| Formula | Space group | Case | Functional | Remark | Result |
|---|---|---|---|---|---|
| HfN₄Ti₇ | Imm2, no. 44 | +0.75% shear strain between [010] and [001] | GGA-PBEsol | - | density of states within about 0.4 eV of the Fermi energy 0.499 states/eV per atom; total energy per atom referenced to zero strain 0.101 meV atom⁻¹; tangential stress 0.351 GPa |
| MnS₂ | Pa3̄, no. 205 | no spin | LDA | doubtful | density of states within about 0.4 eV of the Fermi energy 1.217 states/eV per atom |